First-principles data

Q: What does r²SCAN+rVV10 give for the band of the O-H stretch of hydrogen-bonded OH bonded to two Hf (one mode per cell) at the reacting site before the step OH* + CF3COOH → O2CCF3* + H2O on hydroxylated ($\bar{1}$11) face of monoclinic-phase HfO$_2$ with singly coordinated OH at 2.3 nm⁻² and bridging OH at 2.3 nm⁻² (1.3 nm² cell) (remark: such values missed their lab check in r2SCAN+rVV10; rough for a hydrogen-bonded group)?
A: The anharmonic vibrational frequency in the Morse approximation is 2813 cm^-1.

Task: estimate the ωB97M(2)//PBE0-D3(BJ) result for the gas-phase reaction Si(vinyl)(OMe)3 → SiH(OMe)3 + C2H2 (remark: not checked against measurements).
Answer: one-step activation enthalpy at 298 K 379.4 kJ mol⁻¹

Task: estimate the HSE06 on r²SCAN+rVV10 geometries result for R-stacked bilayer H-MoTe$_2$ in the AbA BcB configuration (at -1% biaxial strain, sites lettered from the bottom, anions in capitals) (remark: not checked against measurements).
Answer: vacuum-aligned VBM at K (upper-side vacuum) -5.167 eV, layer 1 character of the valence-band maximum (bottom layer = 1) 1 %, layer 2 character of the valence-band maximum (bottom layer = 1) 99 %, conduction band minimum at 0.60 of the way along Γ–K relative to the top vacuum level -3.705 eV, fraction of the CBM probability density in layer 1 from the bottom 58 % and fraction of the CBM probability density in layer 2 from the bottom 42 %

Q: What does DFT-PBEsol give for an adatom of silicon on C40 VSi$_2$(0001) with both Si and V in the outermost layer (ideal cut) (remark: the same calculation in r2SCAN missed its lab check on pure metals' adatoms; uses lower magnetic states in which it wasn't relaxed; this ideal face wouldn't be stable in equilibrium; the path runs obliquely to this direction)?
A: The E$_m$ (slower of two perpendicular surface axes) is 0.63 eV, the activation energy of diffusion, formation plus migration (along the slower of two perpendicular surface axes, stoichiometric crystal at 300 °C) is 0.91 eV, the diffusion barrier along the faster of two orthogonal surface directions is 0.63 eV and the activation energy of diffusion, formation plus migration (along the faster of two perpendicular surface axes, stoichiometric crystal at 300 °C) is 0.91 eV.